Computed values

When the reaction CH3* → CH2* + H* on Ru(0001) is calculated with optB88-vdW//rev-vdW-DF2 (remark: the same calculation in rev-vdW-DF2 missed its lab check), the forward activation barrier from the adsorbed reactant is 0.49 eV.
We ran RPBE//rev-vdW-DF2 on the reaction IrH(PF3)* → IrH* + PF3* on Al/Ir-terminated IrAl(110) (remark: only an estimate, as no saddle converged) and found that its forward activation barrier from the adsorbed reactant is 1.29 eV.
When the reaction Cu(dmap)2* → Cu(CH3N(CH3)CH2CH(CH2)O)(dmap)* + H* on Al-terminated θ-CuAl2(001) precovered with 3.8 CH3 per nm² (1.83 nm² cell, dmap: 1-dimethylamino-2-propoxide) is calculated with optB88-vdW//rev-vdW-DF2 (remark: the same calculation in rev-vdW-DF2 missed its lab check on clean surfaces' barriers; the surface itself rearranges; the layer rearranges into a higher form than its reference, and a lower one may exist; the search may have missed a lower arrangement of the layer), the forward activation barrier from the adsorbed reactant is 1.54 eV and the Ea,app (from the gas-phase reactant) is -3.30 eV.
We ran RPBE//rev-vdW-DF2 on the reaction BCl2* → BCl* + Cl* on Mo(110) precovered with 23.2 B per nm² (1.12 nm² cell) and found that its forward activation barrier from the adsorbed reactant is 0.28 eV, its Ea,rev (from separately adsorbed products) is 1.13 eV and its transition-state energy relative to that on the clean surface, both referenced to the gas phase is 0.62 eV.
When CH3N* → CH3* + N* on the Al-terminated Al3Ta(110) surface is calculated with rev-vdW-DF2 (remark: this method missed its lab check), the forward activation barrier from the adsorbed reactant is 2.06 eV.
We ran rev-vdW-DF2 on breakdown of CH2C already adsorbed on platinum (111) into CH2* and adsorbed C (remark: this method missed its lab check) and found that its forward activation barrier from the adsorbed reactant is 2.04 eV.
When the reaction CH3O* → HCHO* + H* on Co(0001) is calculated with RPBE//rev-vdW-DF2, the forward activation barrier from the adsorbed reactant is 1.06 eV.
We ran RPBE//rev-vdW-DF2 on the reaction Ti(CH2)* → Ti* + CH2* on Si-terminated C49-TiSi2(021) (axes a < c < b) (remark: the saddle has no imaginary mode on a rigid slab; an earlier saddle may be higher) and found that its forward activation barrier from the adsorbed reactant is 0.23 eV.
We ran RPBE//rev-vdW-DF2 on the reaction Ir(EtCp)(cod)* → Ir(cyclo[CCH2CH2CHCHCH2CH2CH])(EtCp)* + H* on Ir(111) (cod: 1,5-cyclooctadiene) (remark: the reactant is unbound in this method, so this means little) and found that its forward activation barrier from the adsorbed reactant is 1.08 eV.
We ran r2SCAN+rVV10//rev-vdW-DF2 on the surface reaction CHCHCHCC(ad) → CHCHCH(ad) + C2(ad) on Si-terminated CoSi2(111) after deposition of 16.1 Si atoms/nm² (lateral cell area: 1.12 nm²) (remark: the same calculation in rev-vdW-DF2 missed its lab check on clean surfaces' barriers; the surface itself rearranges) and found that its forward activation barrier from the adsorbed reactant is 1.78 eV and its transition-state energy relative to that on the clean surface, both referenced to the gas phase is 1.22 eV.
We ran RPBE//rev-vdW-DF2 on CNH* -> NH* + C* at the Si-terminated tetragonal WSi2 (112) surface (remark: the surface itself rearranges; the barrier may be too low, as DFT didn't follow the whole path) and found that its forward activation barrier from the adsorbed reactant is 0.94 eV.
We ran r2SCAN+rVV10//rev-vdW-DF2 on the reaction CH3O* → CH3* + O* on Al/Ni-terminated NiAl(110) (remark: the same calculation in rev-vdW-DF2 missed its lab check) and found that its forward activation barrier from the adsorbed reactant is 1.56 eV.
We ran r2SCAN+rVV10//rev-vdW-DF2 on the elementary step Ta(CH3O)2* + * → Ta(CH3O)* + CH3O* on Si-terminated TaSi2(10-12) (remark: the same calculation in rev-vdW-DF2 missed its lab check) and found that its forward activation barrier from the adsorbed reactant is 0.15 eV.
We ran optB88-vdW//rev-vdW-DF2 on the reaction SiH2Cl2* → SiH2Cl* + Cl* on Si/Ti-terminated Ti5Si3(0001) (remark: the same calculation in rev-vdW-DF2 missed its lab check; the program warned about an electronic state; the barrier may be too low, as DFT didn't follow the whole path; it probably has a faster way to split) and found that its forward activation barrier from the adsorbed reactant is 0.05 eV and its Ea,app (from the gas-phase reactant) is -2.55 eV.
When the reaction Ni(EtCp)2* → Ni(cyclo[C(CHCH3)CHCHCHCH])(EtCp)* + H* on Ni(111) is calculated with RPBE//rev-vdW-DF2 (remark: the reactant is unbound in this method, so this means little), the forward activation barrier from the adsorbed reactant is 0.79 eV.
We ran r2SCAN+rVV10//rev-vdW-DF2 on c-[CH(O)CHCHCHCHCH]* → CHCHCHCHCHCHO* on Rh(111) (remark: the same calculation in rev-vdW-DF2 missed its lab check; the slab's lower magnetic state isn't used) and found that its forward activation barrier from the adsorbed reactant is 0.92 eV.
We ran RPBE//rev-vdW-DF2 on the dissociation of SiBr3CH3* into SiBr2CH3* and Br* on the Si-terminated TiSi(210) surface (lattice parameters b < c < a) (remark: the reactant is unbound in this method, so this means little) and found that its forward activation barrier from the adsorbed reactant is 0.23 eV.
When the surface reaction SiCl2OC(CH3)(CHC(CH3)(O))(ads) → acac(ads) + SiCl2(ads) on NiSi2(111) with Si termination (acac: acetylacetonate) is calculated with optB88-vdW//rev-vdW-DF2 (remark: the same calculation in rev-vdW-DF2 missed its lab check), the forward activation barrier from the adsorbed reactant is 1.58 eV.
We ran optB88-vdW//rev-vdW-DF2 on AlH(CH2CHCH2)* → AlH* + CH2CHCH2* on Al/Co-terminated CoAl(110) (remark: the same calculation in rev-vdW-DF2 missed its lab check; the barrier may be too low, as DFT didn't follow the whole path) and found that its forward activation barrier from the adsorbed reactant is 0.91 eV.
We ran r2SCAN+rVV10//rev-vdW-DF2 on the reaction AlH2(acac)* → AlH(acac)* + H* on Cu(111) (acac: acetylacetonate) (remark: the same calculation in rev-vdW-DF2 missed its lab check; the saddle is mainly another motion than the bond's breaking; further bonds break past the saddle) and found that its forward activation barrier from the adsorbed reactant is 0.16 eV and its Ea,app (from the gas-phase reactant) is -1.74 eV.
When the reaction Ti(cyclo[CCHCHCHCHCH])* → Ti* + cyclo[CCHCHCHCHCH]* on Al-terminated Al3Ti(110) is calculated with rev-vdW-DF2 (remark: this method missed its lab check; the saddle has no imaginary mode on a rigid slab; the program warned about an electronic state), the forward activation barrier from the adsorbed reactant is 1.92 eV.
When the reaction NbH3Cp2* → NbH2Cp2* + H* on Si-terminated NbSi2(10-12) is calculated with rev-vdW-DF2 (remark: this method missed its lab check; the surface itself rearranges), the forward activation barrier from the adsorbed reactant is 0.28 eV and the Ea,app (from the gas-phase reactant) is -1.22 eV.
When the elementary step Mo(NH3)(PF3)* → Mo(NH2)(PF3)* + H* on β-Mo2N(001) (Mo/N termination) is calculated with r2SCAN+rVV10//rev-vdW-DF2 (remark: the same calculation in rev-vdW-DF2 missed its lab check), the forward activation barrier from the adsorbed reactant is 0.83 eV.
We ran rev-vdW-DF2 on CH3CH* → CH2CH* + H* on the Al-terminated RuAl(100) surface (remark: this method missed its lab check) and found that its forward activation barrier from the adsorbed reactant is 0.88 eV.